First-principles data

Ga2 In2 P1 Sb3 (R3m), point defect Pb_{Ga} (next to 3 P and 1 Sb), 12.5% Pb doping | DFT-PBEsol | lattice constant a 4.400 angstrom | lattice parameter c 42.94 angstrom | average nearest-neighbor distance at the 4-coordinate dopant site 2.852 angstrom | relative variation of the volume per atom 2.118 %